Computed values

## bare Ru(0001) surface, reaction C4H9S* + H2O → BuSH + OH* at a full inhibitor layer of butanethiol (bound by BuSH → C4H9S* + ½ H2; 5.7 per nm²), A = 1.57 nm² per cell
optB88-vdW//r2SCAN+rVV10 results
remark: r2SCAN+rVV10 missed its lab check on layers' densities and losses; a higher saddle may lie on the way
activation barrier (from the adsorbed state): 0.93 eV
transition-state energy (relative to the separated reactants): 0.92 eV

## a-Si3N4 with 4.3 NH2/nm² and 4.3 NH/nm², reaction N-H* + PH2(tBu) → N-PH(tBu)* + H2 (PH2(tBu) = (tert-butyl)phosphine), A = 1.16 nm² per cell
r2SCAN+rVV10 results
remark: this method missed its lab check on barriers; its edge-sharing tetrahedra may be unusually reactive; one patch of a glass that a learned potential made; the slab has a lower form
activation barrier (from the adsorbed state): 2.36 eV
transition-state energy (relative to the separated reactants): 1.83 eV

## hydrogen-passivated silicon (110) surface outside the reaction site, reaction Si3H8(g) → SiH(SiH3)2* + H* (dissociative adsorption) at two top atoms that surface each other across a trough (bare Si and bare Si), A = 1.25 nm² per surface cell
HSE06-D3(BJ)//r2SCAN+rVV10 results
remark: r2SCAN+rVV10 missed its lab check on barriers; the saddle may be that of another motion
activation barrier (from the adsorbed state): 0.04 eV
transition-state energy (relative to the separated reactants): -0.57 eV
reverse barrier: 2.27 eV
overall barrier (largest rise from any state to a later one): 0.04 eV

## α-cristobalite SiO2(101) with 4.9 single Si-OH groups per nm², reaction O-H* + MgCp2 → O-Mg(C5H5)* + CpH (first ligand exchange), A = 1.63 nm² per surface cell
RPBE//r2SCAN+rVV10 results
remark: r2SCAN+rVV10 missed its lab check on barriers
activation barrier (from the adsorbed state): 0.31 eV
transition-state energy (relative to the separated reactants): 0.57 eV
reverse barrier (from the adsorbed products): 0.64 eV
overall barrier (largest rise from any state to a later one, desorption included): 0.57 eV

## HfO2 glass, reaction Hf-O + NH3 → Hf-NH2 + H-O of one molecule with one Hf-O bond, single reaction site chosen for low ETS and low E_product, 1.92 Å bond, first shell of attacked Hf: 7 O, of leaving O: 2 Hf, θ(Hf–O–Hf) = 113°
r2SCAN+rVV10 results
remark: barely checked against measurements; a learned potential made the glass; other bonds change too; probably about 0.2 eV too low, to judge by coupled cluster on molecules; the search is unsure in glasses with a metal; includes the molecule's move from another atom, where it may react more easily; the attacked bond doesn't fully break
activation barrier (from the molecule's lowest state beside the bond): 0.71 eV

## amorphous sp²-bonded BN, reaction B-N + NH3 → B-NH2 + H-N of one molecule with one B-N bond, at the bond with the lowest transition state found
PBE0-D3(BJ) on r2SCAN+rVV10 geometries results
remark: barely checked against measurements; the glass is a bond-switching model; probably about 0.2 eV too low, to judge by coupled cluster on molecules
activation barrier (from the molecule's lowest state beside the bond): 0.25 eV

## ZnO(10-10) (wurtzite, P6_3mc, clean surface), etch step CF4(g) → CF3 (on 1 O) + F (on 2 Zn) (CF4 breaking its C-F bond), simulation cell of 1.34 nm²
r2SCAN+rVV10 results
remark: not checked against measurements
activation barrier (from the adsorbed state): 2.14 eV
transition-state energy (relative to the separated reactants): 1.80 eV
reverse barrier: 3.51 eV
overall barrier (largest rise from any state to a later one): 2.14 eV

## bare Cu(111) surface, reaction HfCp2Me2 → HfC11H13* + CH3* (HfCp2Me2 = bis(cyclopentadienyl)dimethylhafnium), A = 0.88 nm² per cell
RPBE//r2SCAN+rVV10 results
remark: r2SCAN+rVV10 missed its lab check on barriers; from a constrained structure, not a true saddle
activation barrier (from the adsorbed state): 1.59 eV
transition-state energy (relative to the separated reactants): 2.03 eV

## otherwise hydrogen-covered silicon (001)-(2×1) surface, reaction Cl* + H* → HCl(g) (recombinative desorption) at the two atoms of one dimer (Ge-Cl and Ge-H), A = 2.36 nm² per surface cell
rev-vdW-DF2//r2SCAN+rVV10 results
remark: r2SCAN+rVV10 missed its lab check on barriers; no saddle was found
activation barrier: 1.89 eV

## OSG network (SiCOH) of composition Si32C16O48H32 whose bridging units are 25% CH2, reaction Si-O + H2 → Si-H + H-O of one molecule with one Si-O bond, for the bond with the lowest-energy transition state found
r2SCAN on r2SCAN+rVV10 geometries results
remark: barely checked against measurements; the glass is a bond-switching model; probably about 0.2 eV too low, to judge by coupled cluster on molecules
activation barrier (from the molecule's lowest state beside the bond): 2.30 eV

## bare Mo(110) surface, reaction C4H7O* → C3H7* + CO* at a full inhibitor layer of butanoic acid (bound by nPrCOOH → C4H7O* + O* + ½ H2; 3.9 per nm²), A = 1.54 nm² per cell
r2SCAN+rVV10 results
remark: this method missed its lab check on layers' densities and losses
activation barrier: 1.42 eV

## otherwise H-covered Si(001)-2×1, with one P atom just under the site, reaction Cl* + H* → HCl(g) (recombinative desorption) at neighbouring atoms of two dimers in one row (Si-Cl and Si-H), 2.36 nm² cell
rev-vdW-DF2//r2SCAN+rVV10 results
remark: r2SCAN+rVV10 missed its lab check on barriers
activation barrier: 1.86 eV
reverse barrier (from the adsorbed products): 0.03 eV
overall barrier (largest rise from any state to a later one, desorption included): 2.00 eV

## AlN(10-10) with adsorbed NH2 (one per top Al) and H (one per top N), reaction N-AlMe2* + NH3 + NH3 → N-AlMe(NH2)* + CH4 + NH3 (co-reactant's ligand exchange; following N-H* + AlMe3 → N-AlMe2* + CH4; the grafted Al is bonded to one N and one NH2 of the surface), A = 0.93 nm² per surface cell
r2SCAN+rVV10 results
remark: this method missed its lab check on barriers; a higher saddle may lie on the way
activation barrier (from the adsorbed state): 1.98 eV
transition-state energy (relative to the separated reactants): 1.18 eV
reverse barrier (from the adsorbed products): 2.53 eV

## otherwise clean Ge(001)-2×1 with an in-plane strain of −3.0%, reaction Cl* + H* → HCl(g) (recombinative desorption) at the two atoms of one dimer (Ge-Cl and Ge-H), A = 2.41 nm² per surface cell
r2SCAN+rVV10 results
remark: this method missed its lab check on barriers
activation barrier: 1.64 eV
reverse barrier (from the adsorbed products): 0.05 eV
overall barrier (largest rise from any state to a later one, desorption included): 1.91 eV

## amorphous Al2O3 with 7.2 OH per nm², reaction InMe3 → InMe2* + Me* (InMe3 = trimethylindium), 1.11 nm² cell
r2SCAN+rVV10 results
remark: this method missed its lab check on barriers; includes a surface proton's move; one patch of a glass that a learned potential made; the slab has a lower form
activation barrier (from the adsorbed state): 0.37 eV

## pristine (100) surface of TiN, reaction [C4H12NSi]* + Mo(NMe2)4 → NMe2* + [C4H12NSi]Mo(NMe2)3* (Mo(NMe2)4 = tetrakis(dimethylamido)molybdenum) at a full inhibitor layer of bis(dimethylamino)dimethylsilane (bound by SiMe2(NMe2)2 → SiC4H12N* + C2H6N*; 1.1 per nm²), A = 1.78 nm² per cell
rev-vdW-DF2//r2SCAN+rVV10 results
remark: not checked against measurements; a higher saddle may lie on the way; from a constrained structure, not a true saddle; its electronic state is in doubt
activation barrier (from the adsorbed state): 4.17 eV